Computed values

At the AM05 level, V3Ir2 (P4/mmm) shows a calculated electronic band gap of 0.00 eV.
At the TASK level, CaInAsSe (R3m) shows a calculated electronic band gap of 1.31 eV.
According to r2SCAN meta-GGA, Y2NiCd (P21/m) (on the lattice of Y2NiZn) has a calculated electronic band gap of 0.00 eV.
At the RS-DDH level, K2TaNbO6 (R3m) shows a calculated electronic band gap of 3.97 eV. In experiments on KTa0.5Nb0.5O3 (alloy), the band gap is 3.6 eV.
At the HSEsol level, In3GaSb4 (I-42m) (-1% uniaxial strain along [110]) shows a calculated electronic band gap of 0.21 eV.
At the HSEsol level, Al<sub>2</sub>B<sub>2</sub>N<sub>3</sub>As (Imm2) shows a calculated electronic band gap of 2.00 eV.
According to MN12-SX, Mg2HgZnSeTe3 (Pm) has a calculated electronic band gap of 1.69 eV.
According to PBEsol+SOC, MnPt<sub>3</sub>Se<sub>8</sub> (C2/m) has a calculated electronic band gap of 0.00 eV.
At the PBEsol+DMFT level, HfCo<sub>7</sub> (P-6m2) shows a calculated electronic band gap of 0.00 eV.
According to HSE06 hybrid DFT, TiSe (P-6m2) has a calculated electronic band gap of 0.00 eV.
At the mBJ level, YLuTa<sub>2</sub>O<sub>8</sub> (I-4) shows a calculated electronic band gap of 5.66 eV.
According to HLE17, a 2D form of Ge<sub>2</sub>SeTe has a calculated electronic band gap of 1.03 eV.
At the GW (G0W0 from PBEsol) level, ZrPt3 (I4/mmm) shows a calculated electronic band gap of 0.00 eV.
At the DFT-LDA level, YCu<sub>2</sub>Sn<sub>2</sub> (P4/nmm) shows a calculated electronic band gap of 0.00 eV.
At the GGA-PBEsol level, TaNb<sub>5</sub>P<sub>6</sub> (Amm2) (under biaxial strain of -3% in the (100) plane, other dimensions fixed) shows a calculated electronic band gap of 0.00 eV.
At the B1WC level, GaAlSe<sub>2</sub> (P-6m2) shows a calculated electronic band gap of 1.87 eV.
According to r2SCAN+D3(BJ), SnTe<sub>2</sub> (P2<sub>1</sub>/c) has a calculated electronic band gap of 0.38 eV.
At the PBE0 level, Zn2SnSe4 (I-4) shows a calculated electronic band gap of 2.36 eV.
At the r2SCAN meta-GGA level, BiVCl<sub>6</sub> (R-3) (+1% [0001] uniaxial strain) shows a calculated electronic band gap of 0.72 eV.
At the PBE0@PBE level, Ta<sub>2</sub>NbSbO<sub>10</sub> (Pm) ((010) plane strained biaxially by +3%) shows a calculated electronic band gap of 4.03 eV.
At the r2SCAN+D4 level, C2CuN2Se2 (C2/m) (at 2 GPa) shows a calculated electronic band gap of 0.00 eV.
According to HSE06 hybrid DFT, ZnTlGaSe2Te2 (C2) has a calculated electronic band gap of 0.91 eV.
At the GGA-PBEsol level, Zr<sub>2</sub>NiSbP (P6<sub>3</sub>/mmc) ((0001) plane strained biaxially by +2.4%) shows a calculated electronic band gap of 0.00 eV.
According to HSE06 hybrid DFT, La<sub>2</sub>Y<sub>2</sub>In<sub>2</sub>O (I4/mmm) (constrained to the La<sub>2</sub>Sc<sub>2</sub>In<sub>2</sub>O lattice) has a calculated electronic band gap of 0.00 eV.
According to HSE06 hybrid DFT, BaIrO2 (Cmcm) (+1% biaxial strain in the (010) plane) has a calculated electronic band gap of 0.00 eV.
At the PBEsol+D3(BJ) level, fcc Ar (Fm-3m) shows a calculated electronic band gap of 8.59 eV. When it is measured, the band gap is 14.17 eV (solid, exciton absorption spectrum).
According to DD-r2SCANH, Ac2HfN2S2 (I4/mmm) (+3% uniaxial strain along [001]) has a calculated electronic band gap of 2.11 eV.
At the HSE06 hybrid DFT level, TiCoSi (P-62m) shows a calculated electronic band gap of 0.00 eV.
At the r2SCAN+D3(BJ) level, WMo<sub>2</sub>S<sub>2</sub>Te<sub>4</sub> (P3m1) (-1% [11-20] uniaxial strain) shows a calculated electronic band gap of 0.00 eV.
At the r2SCANh level, Na<sub>2</sub>PtC<sub>6</sub>N<sub>6</sub> (P-31m) ((0001) plane strained biaxially by +1%) shows a calculated electronic band gap of 6.89 eV.
At the r2SCAN meta-GGA level, Cu2AgSn6 (C2/m) (on the lattice of Au2AgSn6) shows a calculated electronic band gap of 0.00 eV.
According to SCAN0, Zn2SnSiAs4 (I-4) has a calculated electronic band gap of 2.26 eV.